Computed values

The reaction O-H* + Hf(MeCp)2Me(OMe) → O-Hf(MeCp)2(OMe)* + CH4 (Hf(MeCp)2Me(OMe) = methoxo(methyl)bis(methylcyclopentadienyl)hafnium) on dehydrated amorphous SiO2 with 1.4 free OH groups per nm² and strained, exposed Si atoms (A = 1.45 nm² per cell) was studied in HSE06-D3(BJ)//r2SCAN+rVV10 (remark: r2SCAN+rVV10 missed its lab check on barriers; one patch of a glass that a learned potential made; the slab has a lower form), where its activation barrier (from the adsorbed state) equals 1.79 eV and its transition-state energy (relative to the separated reactants) equals -0.44 eV.

The reaction Hf(MeCp)2Me(OMe) → Hf(MeCp)2(OMe)* + Me* (Hf(MeCp)2Me(OMe) = methoxo(methyl)bis(methylcyclopentadienyl)hafnium) on bare C54-TiSi2(001) slab (A = 1.57 nm² per cell) was studied in optB88-vdW//r2SCAN+rVV10 (remark: r2SCAN+rVV10 missed its lab check on barriers; a lower, reacted state exists; the saddle may be that of another motion; the slab has a lower form), where its activation barrier (from the adsorbed state) equals 0.30 eV.

The reaction HfCp(NMe2)3 → Hf(C5H5)(NMe2)2* + NMe2* (HfCp(NMe2)3 = (cyclopentadienyl)tris(dimethylamido)hafnium) on wurtzite CoO(0001) with 5.7 bridging OH per nm² (a model of cobalt's native oxide) (1.40 nm² cell) was studied in rev-vdW-DF2//r2SCAN+rVV10 (remark: r2SCAN+rVV10 missed its lab check on barriers; a lower path may exist; includes a rearrangement of the surface; this method nearly closes the oxide's gap), where its activation barrier (from the adsorbed state) equals 0.27 eV.

The reaction Ru(acac)2(CO)2 → RuC12H14O6* (in which its C bonds to the surface's O; Ru(acac)2(CO)2 = bis(acetylacetonato)dicarbonylruthenium) on amorphous TiO2 surface bearing 4.1 OH groups per nm² (A = 1.46 nm² per cell) was studied in rev-vdW-DF2//r2SCAN+rVV10 (remark: r2SCAN+rVV10 missed its lab check on barriers; a lower, reacted state exists; one patch of a glass that a learned potential made), where its activation barrier (from the adsorbed state) equals 1.10 eV.

The reaction C6H11O* + H2O → C6H12O + OH* at a full inhibitor layer of 3-hexyne (bound by hexyne + H* → C6H11*; 2.7 per nm²) on amorphous WO3 slab with a surface OH density of 4.1 per nm², modeling the native oxide on tungsten (A = 1.46 nm² per cell) was studied in HSE06-D3(BJ)//r2SCAN+rVV10 (remark: r2SCAN+rVV10 missed its lab check on layers' densities and losses; one patch of a glass that a learned potential made), where its activation barrier (from the adsorbed state) equals 1.60 eV, its transition-state energy (relative to the separated reactants) equals 1.28 eV, its reaction energy (from the separated reactants to the adsorbed products) equals 0.19 eV, its reaction energy (from the separated reactants to the separated products) equals 0.62 eV and its desorption energy of the gaseous product equals 0.43 eV.

Within r2SCAN+rVV10, the reaction O-H* + InCp → O-In* + CpH (InCp = (cyclopentadienyl)indium) on amorphous HfO2 surface bearing 6.7 OH groups per nm² (A = 1.19 nm² per cell) (remark: this method missed its lab check on barriers; one patch of a glass that a learned potential made) is found to have an activation barrier (from the adsorbed state) of 0.76 eV and a transition-state energy (relative to the separated reactants) of -0.10 eV.

Within optB88-vdW//r2SCAN+rVV10, the reaction Mo(NMe2)3* + H2 → MoH(NMe2)2* + HNMe2 (with further changes of bonds) on hydroxylated monoclinic ZrO2(-111), with 4.5 bridging OH per nm², carrying the product of O-H* + Mo(NMe2)4 → O-Mo(NMe2)3* + HNMe2 (1.33 nm² cell) (remark: not checked against measurements; a barrierless path may exist; a bond of the adsorbed molecule is much longer than in the gas; includes a rearrangement of the surface; the precursor's own reaction is doubtful) is found to have an activation barrier (from the adsorbed state) of 0.98 eV.

The reaction Ru(tmm)(CO)3 → C7H5O3Ru* + H* (by C-H scission, on the surface's metal atoms; Ru(tmm)(CO)3 = tricarbonyl(trimethylenemethane)ruthenium) on bare W2N(001) with the tetragonal β-Mo2N structure (A = 1.46 nm² per cell) was studied in RPBE//r2SCAN+rVV10 (remark: r2SCAN+rVV10 missed its lab check on barriers; its electronic state is in doubt; the adsorbed molecule has a nearly broken bond; the slab has a lower form), where its activation barrier (from the adsorbed state) equals 0.61 eV.